Calculated properties

When the (1 0 -1) facet of Ni4Ge3Si in Pm (half a plane of Ge termination above Ge and Ni and, on the other side, half a plane of Ge termination above Ge and Si) is calculated with r²SCAN, the average surface formation energy is 1.59 J/m² and the mean surface stress (f_xx + f_yy)/2 (tension positive) is 2.0 N/m.
We ran r²SCAN on the (0 1 1) facet of YbCoC2 in Amm2 (half a plane of Yb termination above C and, on the other side, half a plane of Yb termination above Co) and found that its average surface formation energy is 2.40 J/m² and its mean surface stress (f_xx + f_yy)/2 (tension positive) is -1.0 N/m.
We ran r²SCAN on the (1 0 1) facet of ZnBeGe2N4 in I-4 (half a plane of Zn termination above N) and found that its average surface formation energy is 2.63 J/m² and its mean surface stress (f_xx + f_yy)/2 (tension positive) is 0.3 N/m.
We ran r2SCAN+rVV10 on the (0 0 1) facet of Sc5AsTe5 in C2/m (Te termination above Sc and Te and, on the other side, Te termination above Te and Sc) and found that its average surface formation energy is 0.74 J/m² and its mean surface stress (f_xx + f_yy)/2 (tension positive) is 0.7 N/m.
We ran r²SCAN on the (0 0 1) facet of Cu2ZnSiTe2S2 in C2 (half a plane of Zn termination above Te) and found that its average surface formation energy is 0.44 J/m² and its mean surface stress (f_xx + f_yy)/2 (tension positive) is 0.5 N/m.
When the (0001) surface of La2Pd4InGa in P-3m1 (ending in half a plane of Pd over In and, on the other side, ending in half a plane of Pd over La, Pd and Ga) is calculated with r²SCAN, the average surface formation energy is 1.13 J/m² and the mean surface stress (f_xx + f_yy)/2 (tension positive) is 1.2 N/m.
We ran r²SCAN on the (01-12) facet of Ti5Al2C3 MAX phase (Al termination above C and, on the other side, TiC termination above Al) and found that its average surface formation energy is 2.87 J/m² and its mean surface stress (f_xx + f_yy)/2 (tension positive) is 0.3 N/m.
When the (1 1 0) facet of A15 Nb3Ir (Nb termination above Ir and, on the other side, Nb termination above Nb and Ir) is calculated with r²SCAN, the average surface formation energy is 2.95 J/m² and the mean surface stress (f_xx + f_yy)/2 (tension positive) is 2.5 N/m.
When the (1 1 0) facet of Zn2Si2As3P in C2 (half a plane of Zn termination above As) is calculated with r²SCAN, the average surface formation energy is 1.04 J/m² and the mean surface stress (f_xx + f_yy)/2 (tension positive) is 0.7 N/m.
We ran r²SCAN on the (001) surface of Fe2MnAl in I4mm (ending in 2 Fe over MnAl and, on the other side, ending in MnAl over 2 Fe) and found that its average surface formation energy is 1.99 J/m² and its mean surface stress (f_xx + f_yy)/2 (tension positive) is 1.3 N/m.
When the (0001) facet of Mo3N2 in R-3m (Mo termination above N and, on the other side, N termination above Mo) is calculated with r²SCAN, the average surface formation energy is 3.23 J/m² and the mean surface stress (f_xx + f_yy)/2 (tension positive) is -4.4 N/m.
When the (0 0 1) facet of Sr2Ru7O18 in P-1 (O termination above Ru and, on the other side, O termination above Sr) is calculated with r²SCAN, the average surface formation energy is 0.95 J/m² and the mean surface stress (f_xx + f_yy)/2 (tension positive) is -0.6 N/m.
We ran r²SCAN on the (1 0 0) facet of SrLaO2(O2) in Cm (O termination above O, O and La and, on the other side, O termination above Sr) and found that its average surface formation energy is 0.77 J/m² and its mean surface stress (f_xx + f_yy)/2 (tension positive) is 0.1 N/m.
We ran r2SCAN+rVV10 on the (1 1 0) facet of Zn2Sn2As3P in C2 (half a plane of As termination above Zn and, on the other side, half a plane of As termination above Zn, As and Sn) and found that its average surface formation energy is 0.92 J/m² and its mean surface stress (f_xx + f_yy)/2 (tension positive) is 1.6 N/m.
We ran r²SCAN on the (10-11) facet of Mg2Ni3Ga in R-3m (half a plane of Mg termination above Ni and, on the other side, half a plane of Mg termination above Ni2Ga) and found that its average surface formation energy is 1.71 J/m² and its mean surface stress (f_xx + f_yy)/2 (tension positive) is 0.9 N/m.
When the (1 0 1) facet of Ca2Pt4Ga3Al in P-4m2 (2 Ca termination above PtAl and, on the other side, PtGa termination above PtGa and PtGa) is calculated with r²SCAN, the average surface formation energy is 1.24 J/m² and the mean surface stress (f_xx + f_yy)/2 (tension positive) is 0.6 N/m.
When the (10-10) facet of BaV6O11 in P6_3/mmc (BaVO2 (out of BaVO4) termination above O and, on the other side, 2 O (out of BaVO4) termination above 4 V, BaVO4 and O) is calculated with r²SCAN, the average surface formation energy is 1.49 J/m² and the mean surface stress (f_xx + f_yy)/2 (tension positive) is 1.7 N/m.
We ran r²SCAN on the (21-30) surface of MgZn7O8 in P3m1 (ending in Zn2O2 over Zn2O2 and Zn2O2 and, on the other side, ending in MgZnO2 over Zn2O2) and found that its average surface formation energy is 1.21 J/m² and its mean surface stress (f_xx + f_yy)/2 (tension positive) is -0.8 N/m.
We ran r2SCAN+rVV10 on the (102) surface of CuHg2GaSe4 in I-4 (ending in Se over CuHg2GaSe2) and found that its average surface formation energy is 0.44 J/m² and its mean surface stress (f_xx + f_yy)/2 (tension positive) is 0.3 N/m.
We ran r²SCAN on the (1 1 0) facet of FeGe2 in I4/mcm (2 Ge termination above Ge and, on the other side, Ge termination above 2 Fe) and found that its average surface formation energy is 1.13 J/m² and its mean surface stress (f_xx + f_yy)/2 (tension positive) is 1.8 N/m.
We ran r²SCAN on the (0001) facet of Gd2Tl in P6_3/mmc (GdTl termination above Gd and, on the other side, Gd termination above GdTl) and found that its average surface formation energy is 1.01 J/m² and its mean surface stress (f_xx + f_yy)/2 (tension positive) is 0.9 N/m.
We ran r²SCAN on the (0001) surface of SmCuSi in P63/mmc (ending in CuSi over Sm and, on the other side, ending in Sm over CuSi) and found that its average surface formation energy is 1.77 J/m² and its mean surface stress (f_xx + f_yy)/2 (tension positive) is 1.9 N/m.
We ran r²SCAN on the (0 0 1) facet of SrZnTeO5 in C2/c (half a plane of SrZnO termination above 2 O) and found that its average surface formation energy is 1.29 J/m², its offset of occupied surface levels above the VB edge is 0.30 eV and its mean surface stress (f_xx + f_yy)/2 (tension positive) is 0.1 N/m.
When the (10-10) surface of ZrIr3B4 in P63/m (ending in Ir over ZrIr and, on the other side, ending in Ir over B) is calculated with r²SCAN, the average surface formation energy is 2.11 J/m² and the mean surface stress (f_xx + f_yy)/2 (tension positive) is 3.3 N/m.
We ran r²SCAN on the (3 1 1) facet of Ti8CN7 in Fm-3m (N (out of CN3) termination above half a plane of Ti, 3 N (out of 4 N) and 4 Ti and, on the other side, N (out of 4 N) termination above half a plane of Ti, CN2 (out of CN3) and 4 Ti) and found that its average surface formation energy is 2.50 J/m² and its mean surface stress (f_xx + f_yy)/2 (tension positive) is 1.6 N/m.
When the (0 0 1) facet of Ba5SrAu5 in C2/m (BaAu termination above Au and, on the other side, Ba termination above BaAu) is calculated with r²SCAN, the average surface formation energy is 0.46 J/m² and the mean surface stress (f_xx + f_yy)/2 (tension positive) is 0.2 N/m.
We ran r²SCAN on the (1 1 0) facet of CaPd4Ag in F-43m (2 Pd termination above CaPd2Ag and, on the other side, CaPd2Ag termination above 2 Pd) and found that its average surface formation energy is 1.35 J/m² and its mean surface stress (f_xx + f_yy)/2 (tension positive) is 1.2 N/m.
We ran r2SCAN+rVV10 on the (1 1 1) facet of Ag2HgSnTe2Se2 in Fmm2 (half a plane of Hg termination above Se and, on the other side, half a plane of Hg termination above Te) and found that its average surface formation energy is 0.36 J/m² and its mean surface stress (f_xx + f_yy)/2 (tension positive) is 0.0 N/m.
We ran r²SCAN on the (0001) facet of Lu2CoAl3 in P6_3/mmc (Lu termination above Co and, on the other side, 3 Al termination above Lu) and found that its average surface formation energy is 1.80 J/m² and its mean surface stress (f_xx + f_yy)/2 (tension positive) is 1.8 N/m.
When the (11-21) surface of GdAgGe in P-62m (ending in AgGe over Gd and, on the other side, ending in 2 Ge over 2 Gd) is calculated with r²SCAN, the average surface formation energy is 1.18 J/m² and the mean surface stress (f_xx + f_yy)/2 (tension positive) is 0.9 N/m.
When the (11-20) facet of Mn6Ge2B in P-62m (2 Mn termination above Ge2B and, on the other side, Mn termination above 2 Mn) is calculated with r²SCAN, the average surface formation energy is 1.61 J/m² and the mean surface stress (f_xx + f_yy)/2 (tension positive) is 0.9 N/m.
We ran r²SCAN on the (1 0 0) facet of TbOsGa3 in Pm-3m (4 Ga termination above TbOs2 and, on the other side, Tb2OsGa termination above 4 Ga) and found that its average surface formation energy is 1.58 J/m² and its mean surface stress (f_xx + f_yy)/2 (tension positive) is 1.4 N/m.